DFT results

H2SO4-induced splitting of Ga(OH)2(H2O)-NHGa(OH)2(H2O) (GaN model cluster) at its Ga–N bond under aqueous conditions (3 further explicit waters, etchant at 1 mol/L, its parts already together, a path on which the metal first binds the new group) was studied in ωB97M-V/SMD//B3LYP-D4 (remark: this method missed its lab check; the change with temperature is unreliable; the metal has fewer neighbors than in many solids, so may react far more easily than its film; the metal may hold too few waters; ωB97M-V's barriers on metals are below measured ones; forms with a further bridge, which can be much lower, were left out), where its Gibbs energy barrier at 80 °C (largest rise from the reactants or any minimum reached first) equals 79.6 kJ/mol, its log10 of the Eyring rate per bond in s⁻¹ (80 °C, 1 mol/L of preassociated etchant) equals 1.1, its Gibbs energy barrier at 160 °C (largest rise from the reactants or any minimum reached first) equals 78.9 kJ/mol and its log10 of the Eyring rate per bond in s⁻¹ (160 °C, 1 mol/L of preassociated etchant) equals 3.4. the aqueous oxidation of the Si-H bond of Si(OSiH3)2(SiH3)-H (a cluster model of silicon's native oxide) by peracetic acid with HF (3 further explicit waters, etchant at 1 mol/L, its parts already together, multistep oxidation) was studied in ωB97M-V/SMD//B3LYP-D4 (remark: this method missed its lab check; the change with temperature is unreliable), where its Gibbs energy barrier at 80 °C (largest rise from the reactants or any minimum reached first) equals 117.3 kJ/mol and its log10 of the Eyring rate per bond in s⁻¹ (80 °C, 1 mol/L of preassociated etchant) equals -4.5. the Ge–Si bond oxidation reaction between Ge(OH)3-SiH3 (cluster representation of SiGe) and the aqueous H2O2/NH3 system (3 further explicit waters, etchant at 1 mol/L, its parts already together, multistep oxidation) was studied in ωB97M-V/SMD//B3LYP-D4 (remark: this method missed its lab check; the change with temperature is unreliable; ωB97M-V's barriers for Ge and SiGe are far above those from measured etch rates), where its Gibbs energy barrier at 80 °C (largest rise from the reactants or any minimum reached first) equals 64.3 kJ/mol and its log10 of the Eyring rate per bond in s⁻¹ (80 °C, 1 mol/L of preassociated etchant) equals 3.4. Within ωB97M-V/SMD//B3LYP-D4, the aqueous cleavage of the Si-N bond of SiF3-N(SiH3)2 (a cluster model of silicon nitride) by HF2⁻ (6 further explicit waters, etchant at 1 mol/L, associative path) (remark: this method missed its lab check; the change with temperature is unreliable; rough, as its top isn't a saddle; ωB97M-V's Si-N barriers are far below those from measured etch rates) is found to have a Gibbs energy barrier at 80 °C (largest rise from the reactants or any minimum reached first) of 48.2 kJ/mol and a log10 of the Eyring rate per bond in s⁻¹ (80 °C, 1 mol/L of etchant) of 5.7.